scalar-relativistic r2SCAN predicts that a neutral Mg atom interacting with a neutral Hf atom in vacuum (lowest electronic state found, unrestricted calculation) has a net unpaired electron count at an internuclear distance of 2.2 Å of 4.
DFT (r2SCAN) predicts that an O atom (bonded to 1 In, 1 Ga and 2 Zn; 3.96 Å from the defect) at interstitial H (charge +1; as a hydroxyl; nearest metals Ga at 2.3 Å, Ga at 2.6 Å, In at 2.8 Å, In at 3.1 Å and In at 3.1 Å) in a-InGaZnO4 cooled at a rate of 3 × 10¹² K/s (remark: not checked against measurements; a learned potential made the glass; without the cell's charged background, about 0.2 eV higher per unit of positive charge; with the core hole its sign may differ) has a ΔEB(O 1s, initial state) with respect to the pristine-film O average of 0.63 eV and a defect-induced initial-state shift in the O 1s binding energy of the same atom of 0.01 eV.
transition-state theory on HSE06-D3(BJ)//r2SCAN+rVV10 predicts that MoO2Cl2 adsorbed on a full inhibitor layer of methanesulfonic acid (bound by MeSO3H + OH* → CH3SO3* + H2O; 3.6 per nm²), less one molecule per cell, on OH-terminated amorphous Al2O3 (7.2 OH nm⁻²) (lateral cell area: 1.11 nm²) (remark: not checked against measurements; one patch of a glass that a learned potential made; the slab has a lower form; with estimated vibrations) has an Arrhenius activation energy of molecular desorption at 400 °C of 1.34 eV, a decadic logarithm of the molecular desorption rate constant in s⁻¹ at 250 °C of 4.6, a decadic logarithm of the molecular desorption rate constant in s⁻¹ at 400 °C of 7.5 and a decadic logarithm of the molecular desorption rate constant in s⁻¹ at 550 °C of 9.4.
optB88-vdW//r2SCAN+rVV10 gives the reaction Hf(NMe2)4 → Hf(NMe2)3* + NMe2* (Hf(NMe2)4 = tetrakis(dimethylamido)hafnium) at a full inhibitor layer of thiophene (bound by thiophene → C4H3S* + ½ H2; 4.7 per nm²), less one molecule per cell, on Cu(111) (clean surface) (lateral cell area: 1.48 nm²) (remark: not checked against measurements; a surface atom is drawn up, over an unknown barrier; an unconfirmed saddle; the inhibitors move aside, over an unknown barrier) an ETS relative to the separated reactants of 0.90 eV and a transition-state energy relative to the adsorbed state of 1.92 eV.
transition-state theory on ωB97M-V//r2SCAN+rVV10 predicts that bis(tert-butylimido)bis(dimethylamido)molybdenum adsorbed on a full inhibitor layer of acetic acid (bound by AcOH + NH2* → C2H3O2* + NH3; 4.3 per nm²) on amorphous Si3N4 with 4.3 NH2 and 4.3 NH per nm² (1.16 nm² cell, gas at 10 Pa) (remark: not checked against measurements; crowded by its periodic images; one patch of a glass that a learned potential made; the slab has a lower form; with estimated vibrations) has a log10(θ) at adsorption-desorption equilibrium for the intact molecule, 250 °C, reactions ignored of -6.4.
RPBE gives ruthenium aluminide in Pm-3m, No. 221 (relaxed [111] tensile loading at a fixed hydrostatic pressure of 8 GPa, with the pressurized crystal as the stress and strain reference) a σ_true (tension, ε = 1%) of 3.23 GPa, a σ_true (tension, ε = 2.5%) of 7.53 GPa, a σ_true (tension, ε = 5%) of 13.4 GPa, a σ_true (tension, ε = 7.5%) of 17.9 GPa, a σ_true (tension, ε = 10%) of 21.1 GPa and a σ_true (tension, ε = 12.5%) of 23.3 GPa.
r2SCAN+rVV10 gives the Mo_3 cluster on Ru(0001) with a 1/4 ML (2×2) O overlayer in hcp hollow sites (remark: the slab's magnetism may be an artefact; this method missed its lab check; reactions weren't searched for, so a lower one may exist) an energy of the surface-bond-breaking configuration relative to the lowest-energy intact configuration of -4.89 eV.
r2SCAN molecular dynamics gives one impact of a neutral 5 eV Cl atom on Si(100)-(2×1), with one F on each dimer atom (incident along the normal, on a line that passes 1.31 Å from Si 2.5 Å below the top and 0.63 Å from Si 3.9 Å below the top, slab at 0 K, depths below the host's highest atom, negative above it) (remark: one trajectory, not a mean) a distance from the projectile to the nearest atom at 292.5 fs of 2.12 Å.
r2SCAN+rVV10 gives the etch step ClF3(g) → Cl (on 3 Nb) + 3 F (each on 3 Nb) (ClF3 breaking its Cl-F bond) on clean Nb(110) slab (lateral cell area of 1.23 nm²) (remark: not checked against measurements) a product energy with respect to the separated reactants of -16.20 eV.
DD-PBE0 on HSE06 geometries predicts that V_{Si} in quartz (silica) in P3_221, No. 154 (charge -1, spin 1/2, about C1 symmetry, nucleus: Si with 4 O at 1.61 to 1.64 Å, 3.68 Å from the atom with the most spin) (remark: this charge is never the stable one) has a N↑ − N↓ in the atom's Voronoi cell of 0.000 electrons.
LAK on r2SCAN geometries gives an In atom (bonded to 6 O at 2.08 to 2.28 Å) in amorphous InGaZnO_x (In/Ga/Zn molar ratio 1/3/2) (quenched structure 4, no defects) (remark: such values missed their lab check, which had only other elements; a learned potential made the glass) a quadrupole coupling constant C_Q of ¹¹⁵In of -218 MHz.
ωB97X-D3(BJ) gives the gas-phase ligand exchange Al(CH3)2Cl + BH3 → AlH(CH3)2 + BH2Cl an entropy of reaction at 298 K and 1 bar of 14.1 J/(mol K) and a ZPE correction to ΔH_rxn of -1.3 kJ mol⁻¹.
PBEsol with a finer k-mesh on r2SCAN+rVV10 geometries gives a shorted capacitor of polar (Pca21) Hf0.5Zr0.5O2 (001) between Ti-ended TiN(111) electrodes (8 cation planes thick, ordered alloy, rock-salt TiN strained to fit the film, abrupt single-domain model, polarization counted from cubic fluorite, with Ti in place of all the outermost cations at its top interface, polarized toward the top interface) (remark: the same calculation in HSE06 missed its lab check; sensitive to spin; the film became distorted at an interface) an n-type SBH (polarization away from the interface) of 0.73 eV, an n-type Schottky barrier with polarisation pointing towards the interface of 0.58 eV, a hole Schottky barrier height with polarization pointing away from the interface of 3.30 eV and a hole Schottky barrier height with polarization pointing toward the interface of 3.45 eV.
RPBE//rev-vdW-DF2 predicts that NbBr5* → NbBr4* + Br* on the Si-terminated NbSi2(10-12) surface (remark: this method puts whole depositions too far uphill) has a surface reaction energy ΔE, each adsorbate in its own cell of -1.00 eV.
r2SCAN+rVV10 predicts that substitutional Br on the Se site in freestanding GaSe monolayer has a lowest-energy charge state for a mid-gap Fermi level of 1 e.
DFT (r2SCAN) predicts that gallium-doped 4H-SiC (P6_3mc) with [Ga_C] = 7.6×10²⁰ cm⁻³ (1.56% of that sublattice) (periodically repeated neutral dopants, h site coordinated by 4 Si, r2SCAN lattice constants of the pristine host, site symmetry 3m, no SOC) (remark: not checked against measurements; another form is close in energy, and other methods may prefer it) has a computed mean energy of the second-lowest minority-spin impurity band in the gap (above the valence band edge) of 1.22 eV, a computed bottom of the second-lowest minority-spin impurity band in the gap (above the valence band edge) of 0.95 eV, a computed top of the second-lowest minority-spin impurity band in the gap (above the valence band edge) of 1.43 eV, a filling of the second-lowest minority-spin impurity band in the gap of 50 %, a share on Ga of the second-lowest minority-spin impurity band in the gap of 31 % and a percentage of the second-lowest-energy minority-spin dopant-induced gap band residing on atoms next to gallium of 25 %.